Simulation summary

| Formula | Case | Theory | Result |
|---|---|---|---|
| gaseous GeCl4(py) | name: tetrachloro(pyridine)germanium | ωB97M-V//ωB97X-D3(BJ) | proportion of Cl 3p character in the extra electron's orbital at the fragmented anion geometry 54 %; proportion of Ge 4s character in the extra electron's orbital at the fragmented anion geometry 31 %; proportion of Ge 4p character in the extra electron's orbital at the fragmented anion geometry 11 %; r_rms of the excess-electron orbital (fragmented anion) 2.2 Å |
| gaseous ClCO | name: chloroformyl radical | ωB97M-V//ωB97X-D3(BJ) | proportion of Cl 3p character in the extra electron's orbital at the fragmented anion geometry 95 %; r_rms of the excess-electron orbital (fragmented anion) 1.3 Å |